Calculated properties

m-HfO2(-111) surface without adsorbates, band of the rock of CH3 bonded to N (mixed with the antisymmetric N-C stretch of CH3 bonded to N; skeletal bend at Hf bonded to N and six O; the 3rd highest in wavenumber of 3 such; one mode per cell) at the reacting site after the step SiMe3(NMe2) → SiMe3* + NMe2*, 1.3 nm² cell by PBEsol (remark: not checked against measurements; the product may have lower forms) -> surface-normal component of the infrared intensity per cell 0.3 km/mol
InGaZnO4 (amorphous, quench rate = 270 K/ps), O atom (bonded to 1 In, 2 Ga and 1 Zn; 2.88 Å from the defect) at interstitial H (charge -1; as H on metal; nearest metals Zn at 1.6 Å, In at 2.1 Å, Ga at 2.3 Å, Ga at 2.9 Å and Ga at 3.0 Å) by HSE06 on r2SCAN geometries (remark: such values missed their lab check; a learned potential made the glass; usually not the lowest form at this charge) -> C_Q(¹⁷O) -3.25 MHz
solid Co(iPr-amd)2, molecular crystal, space group C2/c, 2 formula units per primitive cell, an ordered model of a disordered crystal by rev-vdW-DF2 -> average cobalt–nitrogen bond length 1.994 Å, minimum intermolecular C–H distance 2.62 Å, nearest H–H distance between neighbouring molecules 2.18 Å, minimum intermolecular N–H distance 2.92 Å
formation of MoO2NCl* and HCl* from MoO2(HCl)NCl* on the Mo/N-terminated (001) facet of β-phase Mo2N by r2SCAN+rVV10//rev-vdW-DF2 (remark: the same calculation in rev-vdW-DF2 missed its lab check; only an estimate, as no saddle converged) -> forward barrier E_a,fwd, referenced to the adsorbed reactant 0.19 eV
Mo at the Σ5 (001) twist grain boundary in fcc Rh, substituting on the most open Rh site, one solute atom per 0.72 nm² by r2SCAN (remark: this method missed its lab check) -> solute segregation energy, referenced to a substitutional site in bulk Rh (negative values favour segregation) 0.31 eV
AlN (space group P6_3mc), N knock-on, wurtzite structure, bonded to 4 Al, 192-atom cell at 0 K, kicked along [0.11 0.08 -0.19 -1], 10° from pointing at a bonded neighbour, on a line that passes 0.3 Å from the Al atom 1.9 Å ahead, one trajectory after a recoil of 51.4 eV by RPBE on r2SCAN geometries (remark: not checked against measurements) -> stored defect energy after relaxation 9.12 eV
Zn-Ti co-doped wurtzite AlN with 16.7% Zn and 16.7% Ti on the cation sites, (0001) film at +2% biaxial strain, one quasi-random Al32Zn8Ti8N48 cell by r2SCAN+rVV10 (remark: this method missed its lab check) -> basal-plane high-frequency permittivity ε_∞,11, 3 ∥ c 5.33, out-of-plane optical dielectric constant (parallel to c) 5.65
defect-free In-O bonding site near the interface of an a-SiO2 film on a-InGaZnO4 (model 2), 0.4 Å into the amorphous SiO2 from interface 1, total charge 0, reaction: among the atoms of In-O + H2, a step that breaks H-H and forms In-H and O-H by RPBE (remark: one path at one site in one model; a more direct path may be much lower; not checked against measurements) -> transition-state energy relative to the isolated neutral site and gas-phase H2 2.10 eV
the gas-phase reaction NbF5(SMe2) → NbF5 + Me2S by a collision-limit estimate on ωB97M-V//PBE0-D3(BJ) (remark: not checked against measurements) -> upper limit of log10 k∞ (k∞ in s⁻¹) at 200 °C 8.4, upper limit of log10 k∞ (k∞ in s⁻¹) at 300 °C 10.0, upper limit of log10 k∞ (k∞ in s⁻¹) at 400 °C 11.1
GaN(0001), with three F for every four top Ga atoms, reaction GaCl* + F* + HCl(g) → GaCl2* + HF(g) at a top Ga atom (originally bonded to 3 N and 3 F), 1.40 nm² cell by r2SCAN+rVV10 (remark: not checked against measurements; the polar slab has an unscreened field) -> ΔE of ligand uptake -0.37 eV
rearranged form of α-cristobalite SiO2(101) with NH2, after replacing 3.7 NH2 per nm² by Cl, 1.63 nm² cell by rev-vdW-DF2//r2SCAN+rVV10 (remark: the surface is metastable, as it has a lower form) -> ΔV_vac relative to the unmodified surface, referenced to the bulk-like potential in the slab interior 1.67 eV
gas-phase reaction SiH3(NSi2H6) + NH3 → SiH2(NH2)(NSi2H6) + H2, NSi2H6: disilylamido by ωB97M(2)//PBE0-D3(BJ) (remark: not checked against measurements; the barrier from the reactants' complex may be much higher) -> ΔH^‡ at 298 K for one step, referenced to isolated reactants 147.3 kJ/mol